Computed values

Ba3O9Te2Zn [#164] by DFT (r2SCAN) -> interband ε2 (3 eV) 0.44, interband ε2 (5 eV) 1.3
Al4LaRuSi2 [#123] by DFT (r2SCAN) -> electrons per atom (filled shells, La 5d) 2.2, band centre from the Fermi level (filled shells, La 5d) -3.20 eV, electrons per atom (filled shells, La 4f) 0.2, band centre from the Fermi level (filled shells, La 4f) -1.57 eV, electrons per atom (filled shells, Ru 4d) 7.8, band centre from the Fermi level (filled shells, Ru 4d) -2.56 eV
AlMnTe4 [#10] by r²SCAN+rVV10 -> states at Fermi level with spin-orbit coupling 0.41 per eV per atom
Tl3Bi2CrSe6 [C2/m] by r²SCAN+rVV10 -> net moment 0.25 μB/atom
K2ZnCr4O14·2H2O [#2] by DFT (r2SCAN) -> hole mass (at 11° from [1−11]) 9.3 m_e, hole mass (at 23° from [011]) 22 m_e, hole mass (at 21° from a) 31 m_e
W2AlB [P63/mmc] by DFT (r2SCAN) -> mean interband ε2 from 800 to 2500 nm 18
As2CaNi4Sb [#123] by DFT (r2SCAN) -> states at the Fermi level per eV per atom of its element (Ca 3d) 0.31, states at the Fermi level per eV per atom of its element (Ni 3d) 0.76, states at the Fermi level per eV per atom of its element (Sb 5s) 0.036, states at the Fermi level per eV per atom of its element (Sb 5p) 0.40, states at the Fermi level per eV per atom of its element (As 4s) 0.040, states at the Fermi level per eV per atom of its element (As 4p) 0.39
Cs3Y(PO4)2 [P21] by DFT (r2SCAN) -> electron density of states mass 0.51 m_e, effective density of conduction states at 300 K 9.1e+18 per cm³, distance to the next conduction band 0.70 eV, hole density of states mass 15 m_e, effective density of valence states at 300 K 1.5e+21 per cm³, distance to the next valence band 0.00 eV
Nb6O21Sr7 [#148] by DFT (r2SCAN) -> unscreened plasma energy of free electrons 1.84 eV, least unscreened plasma energy over polarisations 0.04 eV, lowest plasmon 1.35 eV, width of clear window above plasmon 3.02 eV, sunlight absorbed by an opaque piece 71 %, daylight through a 10 nm film 97 %
CuO6Rh2 [#31] by DFT (r2SCAN) -> nearest neighbours (Rh–O) 1.91 Å, nearest neighbours (Cu–O) 1.94 Å
Ca2AuAl7 [P4mm] by DFT (r2SCAN) -> states at the Fermi level 0.24 per eV per atom
Nb2Se4Zn [#12] by DFT (r2SCAN) -> elastic constant (C44) 61.5 GPa, elastic constant (C55) 35.9 GPa, elastic constant (C66) 12.5 GPa, elastic constant (C15) -4.0 GPa, elastic constant (C25) 8.8 GPa, elastic constant (C35) -4.7 GPa